With r2SCAN, we obtain for MgLa12In3 in P4/mmm a lattice constant a of 5.099 Å and a lattice constant c of 20.28 Å.
Calculations on SrMnSb2(100) in #129 (thickness t = 4.4 Å) with r2SCAN (remark: not the ground state) yield a density of states within about 0.2 eV of the Fermi level of 0.307 states/eV per atom, a spin polarisation near the Fermi level of -12.25 % and a largest spin moment on one atom of 3.800 μB.
Calculations on CaZrO3 in #148 with LAK yield a calculated smallest direct gap of 5.571 eV.
Calculations on AlTaSe3S in #12 with r²SCAN+D3(BJ) yield a density of states within about 0.4 eV of the Fermi level of 0.151 states/eV per atom.
Calculations on BaPdP(11-20) in #187 (thickness t = 10.4 Å) with PBEsol yield a density of states within about 0.2 eV of the Fermi level of 0.743 states/eV per atom.
With rev-vdW-DF2, we obtain for a neutral B interstitial in Rh3PtTe8 in C2/m (36-atom cell) a density of states within about 0.4 eV of the Fermi level of 0.411 states/eV per atom.
With HSE06, we obtain for substitutional Ca on the Mg site (CaMg) in MgTiZn in #129 (sublattice concentration 1/8) a density of states within about 0.4 eV of the Fermi level of 0.524 states/eV per atom.
Calculations on Ti3VGeSi7 in #3 with MS-PBEl yield a density of states within about 0.4 eV of the Fermi level of 0.326 states/eV per atom.
Calculations on substitutional Co on the Hf site (CoHf) in tetragonal SrHfO3 in #140 (sublattice concentration 1/6) with DD-r²SCANH (remark: doubtful: the run may have ended in a false, metastable or unconverged electronic or spin state) yield a largest spin moment on one atom of 0.690 μB.
With PBEsol, we obtain for neutral Ga on the P site (GaP) (site 1 of 3) in GaAlPSb in #156 (48-atom simulation cell, with respect to the elemental phases) a formation energy of 1.9 eV.
Calculations on CaIrGa3 in #107 with HSE06 yield a calculated band gap of 0.0 eV.
With PBEsol, we obtain for La2FePdO6 in R-3 (remark: not the ground state) a density of states within about 0.4 eV of the Fermi level of 0.370 states/eV per atom, a spin polarisation near the Fermi level of -46.41 % and a largest spin moment on one atom of 2.816 μB.
Calculations on CsIBr2 in R-3m with PBEsol yield a bulk modulus of 10 GPa.
Calculations on the (10-10) surface of MgAu2AgAl2 in P-3m1 (3.9 Å film) with N12 (remark: doubtful: it includes the strain energy of another functional's geometry) yield a surface energy of 1.2 J/m².
With optPBE-vdW, we obtain for Ti5MoRu4 in #123 (remark: doubtful: it includes the strain energy of another functional's geometry) a formation energy of -0.6 eV per atom.
Calculations on BaSrPd2P2(11-20) in #164 (thickness t = 8.3 Å) with WC yield a work function of 3.0 eV.
Calculations on CeNbO4 in #88 with HSE06 yield a net magnetic moment of 0.2 μB per atom.
Calculations on PtCu5(001) in #10 (thickness t = 6.2 Å) with r2SCAN (remark: doubtful) yield a work function of 4.9 eV.
Calculations on neutral Al on the Au site (AlAu) in Zr2AuAl3 in #166 (48-atom simulation cell, with respect to the elemental phases) with r2SCAN yield a formation energy of 0.3 eV.
With r2SCAN, we obtain for LiRaAgAs2 in #119 a density of states within about 0.4 eV of the Fermi level of 0.179 states/eV per atom.
With HSE06, we obtain for the (110) surface of SrMg2Y in P4/mmm (5.6 Å film) a calculated band gap of 0.0 eV.
Calculations on substitutional Zn on the Al site (ZnAl) in CoGa4Al in #140 (sublattice concentration 1/4) with PBEsol yield a density of states within about 0.4 eV of the Fermi level of 0.429 states/eV per atom.
Calculations on a neutral Ga vacancy (VGa) (site 1 of 2) in Ga2AlBP4 in #156 (32-atom simulation cell, with respect to the elemental phases) with r2SCAN (remark: doubtful) yield a formation energy of 3.9 eV.
Calculations on ordered InTe0.5S0.5 in #160 with HSE06+D3 yield a calculated smallest direct gap of 1.049 eV.